Computed values

Calculations on Si$_{15}$As$_{11}$ [#10] (temperature: 300) with Boltzmann equation in r2SCAN yield a mean relative phonon linewidth at 300 K (r2SCAN) of 0.3 % and an off-diagonal share of the lattice thermal conductivity at 300 K from r2SCAN Boltzmann transport of 1.00 %.
Calculations on Sr$_2$Fe$_2$O$_5$ [#55] (temperature: 300) with Boltzmann equation in r2SCAN yield a mean relative phonon linewidth at 300 K (r2SCAN) of 2.8 % and an off-diagonal share of the lattice thermal conductivity at 300 K from r2SCAN Boltzmann transport of 12.30 %.
Calculations on CuSi$_2$O$_5$ [#62] (temperature: 300) with Boltzmann equation in r2SCAN yield a mean relative phonon linewidth at 300 K (r2SCAN) of 1.5 % and an off-diagonal share of the lattice thermal conductivity at 300 K from r2SCAN Boltzmann transport of 7.39 %.
With Boltzmann equation in r2SCAN, we obtain for tantalum pentoxide [#15] (temperature: 300) a mean relative phonon linewidth at 300 K (r2SCAN) of 3.1 % and an off-diagonal share of the lattice thermal conductivity at 300 K from r2SCAN Boltzmann transport of 10.56 %.